First-principles data

the aqueous oxidation of the Si-H bond of SiH3-H by peracetic acid, 3 further explicit waters, etchant at 1 mol/L, one-step oxidation; LC-ωPBE-D3(BJ)/SMD//B3LYP-D4 (remark: this method missed its lab check; the change with temperature is unreliable); log10 of the reaction rate per bond in 1/s from the Eyring equation at 80 °C with 1 M etchant -10.8
Tl-doped SiGe (F-43m, 6.25% of Si sites substituted, 1.5×10²¹ cm⁻³), ordered alloy supercell, periodic charge-neutral doping, pristine r2SCAN lattice constants, SOC not included; LAK on r²SCAN geometries (remark: not checked against measurements); doping-induced shift of the lowest VBM-derived level -0.843 eV; Bloch spectral weight of the lowest level of the split VBM 18 %; energy of the second-lowest VBM-derived level in the doped crystal relative to the undoped VBM 0.375 eV; spectral weight carried by the second-lowest component of the split valence band maximum 78 %
otherwise H-terminated Si(110), reaction SbH3(g) → SbH2* + H* (dissociative adsorption) at two bonded surface atoms (bare Si and bare Si), in-plane supercell area 1.25 nm²; transition-state theory on HSE06-D3(BJ)//r²SCAN+rVV10 (remark: r2SCAN+rVV10 missed its lab check on barriers); log10(rate/s⁻¹) per free site from the gas at 1 Torr, 600 °C 4.4; log10(rate/s⁻¹) per free site from the gas at 1 Torr, 800 °C 4.0; log10(rate/s⁻¹) per free site from the gas at 1 Torr, 1000 °C 3.8; log10 of the surface reaction rate constant in s⁻¹, starting from the adsorbed state, at 400 °C 11.1; log10 of the surface reaction rate constant in s⁻¹, starting from the adsorbed state, at 600 °C 11.3; log10 of the surface reaction rate constant in s⁻¹, starting from the adsorbed state, at 800 °C 11.5
monoclinic HfO2 (P21/c), Al on Hf's site next to N on O's site, charge +3, spin 1/2, on the O site with 3 Hf at a mean 2.08 Å, about C1 symmetry, nucleus: N with 2 O at 1.30 to 1.35 Å, 1 Al at 1.92 Å and 1 Hf at 2.84 Å, part of the defect and with the most spin; DD-PBE0 on HSE06 geometries; isotropic ¹⁴N hfcc 39.1 MHz; b(¹⁴N) in A∥ = a + 2b 34.2 MHz; ¹⁴N nuclear quadrupole coupling constant 4.79 MHz; spin density integrated over the atom's Voronoi cell 0.564 electrons
formation of Ir(SiH$_3$)$_2$Cl(CO)$_2$ from IrCl(CO)$_2$ and Si$_2$H$_6$ by gas-phase oxidative addition; PBE0-D3(BJ)//ωB97X-D3(BJ) (remark: the same calculation in ωB97M-V missed its lab check on transition metals' reaction enthalpies); H(products) − H(reactants) at 298 K -153.3 kJ mol⁻¹
CH3C(O)CHCCH2 adsorbed on Si-terminated PtSi(011) (axes b < a < c); detailed balance with unit sticking on rev-vdW-DF2 (remark: this method missed its lab check on binding energies); desorption rate constant at 200 °C, log10(k/s⁻¹) -14.2; desorption rate constant at 300 °C, log10(k/s⁻¹) -8.3; desorption rate constant at 400 °C, log10(k/s⁻¹) -4.1
removal of OH from gaseous SiO(OH)$_2$ to leave SiO(OH); ωB97M-V//ωB97X-D3(BJ) (remark: not checked against measurements); D_0 5.40 eV
gas-phase dissociative electron attachment e⁻ + AsH(iPr) → As(iPr)⁻ + H; PBE0-D3(BJ)//ωB97X-D3(BJ) (remark: not checked against measurements); thermodynamic energy threshold E$_{thr}$ at 0 K 2.04 eV
amorphous InGaZnO4 of low density (5.53 g/cm³), Ga atom (neighbours O at 1.83, 1.85 and 1.93 Å; H at 1.55 Å; nearest metal Ga at 2.73 Å; 1.55 Å from the defect) at an O vacancy holding one H (charge +1; as H on metal; the missing O was bonded to 3 In and 1 Ga; nearest metals Ga at 1.9 Å, In at 2.5 Å, In at 2.5 Å, In at 2.6 Å and Ga at 3.3 Å); LAK ΔSCF on r²SCAN geometries (remark: not checked against measurements; a learned potential made the glass; without the cell's charged background, about 0.2 eV higher per unit of positive charge); ΔE$_B$(Ga 2p) with respect to the pristine-film Ga average 0.33 eV
amorphous In$_2$O$_3$ (a-In$_2$O$_3$), O atom (bonded to 4 In at 2.14 to 2.23 Å) (the higher in coupling of 2 such), sample 3, generated by quenching, no defect introduced; HSE06 on r²SCAN geometries (remark: such values missed their lab check; a learned potential made the glass; the sign means little, as η is near 1); NQCC C_Q for ¹⁷O 1.70 MHz
W (Im-3m), interstitial O at the 1/2⟨111⟩ edge dislocation, Burgers vector 1/2⟨111⟩, line along ⟨112⟩, glide plane (110), one defect per 7.7 Å of line; r²SCAN on PBEsol geometries (remark: this method missed its lab check); defect–dislocation binding energy, positive for attraction 2.96 eV
C vacancy near the SiO$_2$-covered polar faces of 4H-SiC, 3.1 Å into the 4H-SiC from interface 2, the C face, (000-1), of 4H-SiC against SiO2, at a site bonded to 4 Si, Fermi level at the VBM of 4H-SiC, against graphite; r2SCAN (remark: one site in one model; the carrier is trapped on other atoms nearby; not checked against measurements); formation energy, charge state 0 4.22 eV
amorphous SiO$_2$ with 4.1 OH per 100 Å² of surface, reaction [C4H10O2Si]H* + Ru(EtCp)2 → [C4H10O2Si]Ru(EtCp)* + EtCpH (Ru(EtCp)2 = bis(ethylcyclopentadienyl)ruthenium) at a full inhibitor layer of butyltrihydroxysilane (bound by Si(nBu)(OH)3 + H* → SiC4H11O2* + H2O; 2.8 per nm²), less one molecule per cell,, in-plane cell area 1.45 nm²; HSE06-D3(BJ)//r²SCAN+rVV10 (remark: not checked against measurements; one patch of a glass that a learned potential made; the separated products may be too high; the slab has a lower form); overall reaction energy, separated reactants to separated products 1.84 eV
Br adatom on clean Mo(110), surface concentration 0.89E14 cm-2; vdW-DF2 (remark: the same calculation in r2SCAN+rVV10 missed its lab check); electronic adsorption energy ΔE$_{ads}$, exothermic negative -3.50 eV; adsorption energy with respect to 1/2 Br$_2$(g) -2.45 eV
zinc blende AlN with Zn on 16.7% of the cation sites and V on 8.33% of the cation sites, stress-free, one quasi-random Al36Zn8V4N48 cell; HSE06 on r²SCAN+rVV10 geometries (remark: not checked against measurements); valence-band-edge shift from the wurtzite phase, referenced to the anions 0.34 eV; ΔCBM vs. wurtzite, anion alignment -0.45 eV
gas-phase ion-pair formation e⁻ + 1,4-C6H4F2 → C6H4F⁺ (SMILES Fc1cc[c]cc1) + F⁻ + e⁻, parent molecule: 1,4-difluorobenzene; PBE0-D3(BJ)//ωB97X-D3(BJ) (remark: not checked against measurements); thermodynamic energy threshold E$_{thr}$ at 0 K 10.73 eV
amorphous Si2N2O with 1.7 NH2, 3.4 OH and 3.4 NH per nm², etch step (*NH)(*O)SiF2 + H2O(g) → (*NH)SiF2(OH) + *OH (H2O breaking the Si-O back bond; once the site has reacted with 1 HF), at the Si that starts bonded to F at 1.58, F at 1.60, O at 1.62 and N at 1.68 Å, whose 1.62 Å bond breaks, 1.18 nm² cell; HSE06-D3(BJ)//r²SCAN+rVV10 (remark: not checked against measurements; one patch of a glass that a learned potential made; one site of one small amorphous model; the surface is metastable, as it has a lower form); reactant adsorption energy (negative if bound) -0.48 eV; reaction energy at the most favourable site found (product relative to separated reactants) -0.42 eV
gaseous Ru(cyclo[C(CH(CH2)(CH3))CHCHC(CH3)CHCH])(tmm), tmm: trimethylenemethane; ωB97M-V//ωB97X-D3(BJ); ground-state spin multiplicity (2S+1) 2
Ga-Zn-O in the amorphous phase (Ga:Zn at. ratio 5:1), O atom (bonded to 3 Ga at 1.84 to 2.07 Å), sample 2, generated by quenching, no defect introduced; HSE06 on r²SCAN geometries (remark: such values missed their lab check; a learned potential made the glass); NQCC C_Q for ¹⁷O 5.53 MHz
antipolar orthorhombic (Pbca) ZrO$_2$ doped with 6.25 cat.% Si, fully relaxed Zr$_{30}$Si$_2$O$_{64}$ supercell, one special quasi-random structure; r2SCAN (remark: not checked against measurements); shortest axis of the pseudocubic unit cell 5.029 Å; intermediate edge length of the pseudocubic cell 5.095 Å; largest pseudocubic lattice parameter 5.226 Å
gas-phase reaction W(PF3)6 → W(PF3)5 + PF3; PBE0-D3(BJ); W-P bond distance to the departing ligand in the reactant complex 2.346 Å; total Wiberg-Mayer bond order to the leaving ligand 0.74; relaxed force constant of the bond that breaks 206 N/m; Bader charge of the leaving ligand in the reactant -0.12 e; unrelaxed electronic dissociation energy 242 kJ mol⁻¹
gas-phase reaction InH2Et → InHEt + H; a collision-limit estimate on PBE0-D3(BJ) (remark: not checked against measurements); log10 of an upper bound on the high-pressure rate constant in s⁻¹ at 200 °C -14.8; log10 of an upper bound on the high-pressure rate constant in s⁻¹ at 300 °C -9.3; log10 of an upper bound on the high-pressure rate constant in s⁻¹ at 400 °C -5.4
amorphous Al$_2$O$_3$ with 7.2 OH per 100 Å² of surface, dicarbonyl(cyclopentadienyl)(ethyl)ruthenium adsorbed, in-plane cell area 1.11 nm²; transition-state theory on optB88-vdW//r²SCAN+rVV10 (remark: not checked against measurements; includes a surface proton's move; one patch of a glass that a learned potential made; the slab has a lower form); k$_B$ T² d ln k$_{des}$/dT for molecular desorption at 250 °C 0.93 eV; log10(k$_{des}$/s⁻¹) for molecular desorption at 150 °C 7.3; log10(k$_{des}$/s⁻¹) for molecular desorption at 250 °C 9.5; log10(k$_{des}$/s⁻¹) for molecular desorption at 350 °C 10.9; log10(k$_{des}$/s⁻¹) for molecular desorption at 450 °C 11.9
gas-phase reaction Zn(CH2SiMe3)Cl → ZnCl + CH2SiMe3; a collision-limit estimate on r²SCAN-D4//PBE0-D3(BJ) (remark: not checked against measurements); log10 of an upper bound on the high-pressure rate constant in s⁻¹ at 200 °C -13.6; log10 of an upper bound on the high-pressure rate constant in s⁻¹ at 300 °C -7.9; log10 of an upper bound on the high-pressure rate constant in s⁻¹ at 400 °C -3.8